[r2SCAN] amorphous InGaZnO4 (cooled at 3 K/ps), O atom (bonded to 1 In, 1 Ga and 1 Zn; 3.85 Å from the defect) at interstitial H (charge -1; as a hydroxyl; nearest metals Ga at 2.4 Å, Zn at 2.5 Å, Zn at 2.9 Å, Zn at 2.9 Å and Ga at 3.1 Å) (remark: such values missed their lab check; a learned potential made the glass; metals trap two of the electrons, and in HSE06 such forms are almost never as stable as charge +1; the sign means little, as η is near 1): quadrupole coupling C_Q of ¹⁷O = 3.91 MHz, field-gradient asymmetry η = 0.92